## hexagonal SmPd2Al3 (P6/mmm)
B3LYP results
ΔHf: -1.0 eV atom⁻¹

## zincochromite (zinc chromite), on the r2SCAN+U structure
PBEsol with its own U and V results
calculated energy gap: 4.1 eV